Calculated properties

interstitial-type H defect near the boundary of non-crystalline Al2O3 on non-crystalline InGaZn4O7, distance to interface 1 = 2.2 Å, in a-InGaZn4O7, CN(O) = 1 at q = +1, CN(Ga) = 2 at q = -1 by r2SCAN (remark: one site in one model; shallow levels aren't counted) -> charge state stable throughout the band gap of amorphous InGaZn4O7 1 e